DFT results

We ran ωB97M-V//ωB97X-D3(BJ) on the gas-phase formation of RhCl2F4 and HF from RhClF5 and HCl by protonolysis (remark: this method missed its lab check on transition metals' reaction enthalpies; a species has a lower, rearranged form) and found that its reaction enthalpy at 298 K is -92.4 kJ/mol, its Gibbs energy of reaction at 100 °C and 1 bar is -90.8 kJ/mol, its Gibbs energy of reaction at 200 °C and 1 bar is -90.6 kJ/mol, its Gibbs energy of reaction at 300 °C and 1 bar is -90.5 kJ/mol and its Gibbs energy of reaction at 400 °C and 1 bar is -90.4 kJ/mol.
When gaseous Ge(NH2)(dmamp) (name: amido(1-dimethylamino-2-methyl-2-propoxo)germanium) is calculated with ωB97M-V//ωB97X-D3(BJ) (remark: not checked against measurements; the ion is at best metastable), the anion vertical detachment energy (the anion is rearranged) is 0.57 eV.
We ran HSE06 on r2SCAN geometries on an O atom (of a hydroxyl; neighbours Zn at 1.99 Å (which has 5 O), In at 2.25 Å (6 O), In at 2.33 Å (5 O); H at 0.988 Å; 0.99 Å from the defect) at interstitial H (charge +1; as a hydroxyl; nearest metals Zn at 2.5 Å, In at 2.8 Å, In at 2.9 Å, In at 2.9 Å and In at 3.0 Å) in amorphous multicomponent oxide with In, Ga and Zn cations in a mole ratio of 10:1:1 (remark: such values missed their lab check; a learned potential made the glass) and found that its quadrupole coupling C_Q of ¹⁷O is -6.02 MHz and its field-gradient asymmetry η is 0.09.
We ran LAK on r2SCAN geometries on the 24 Zn atoms in amorphous Ga-Zn-O with Ga:Zn = 2:1 (defect-free quenched configuration #6) (remark: such values missed their lab check; a learned potential made the glass) and found that its mean size of the quadrupole coupling C_Q of ⁶⁷Zn (over all) is 25.2 MHz, its mean size of the quadrupole coupling C_Q of ⁶⁷Zn (over the 20 bonded to 4 O) is 23.6 MHz and its mean size of the quadrupole coupling C_Q of ⁶⁷Zn (over the 3 bonded to 5 O) is 23.9 MHz.